fluorine-passivated α-Al2O3(0001) with 10.2 fluorine atoms per nm², ligand transfer F* + Hacac → acac* + HF, which hands acac to a top Al atom (originally bonded to 2 O and 2 F), surface area of 1.37 nm² per cell by transition-state theory on RPBE//r2SCAN+rVV10 (remark: r2SCAN+rVV10 missed its lab check on barriers; the starting site has a lower form) -> lg(k/s⁻¹) at 150 °C, reactant already adsorbed 3.4, lg(k/s⁻¹) at 250 °C, reactant already adsorbed 5.2, lg(k/s⁻¹) at 350 °C, reactant already adsorbed 6.3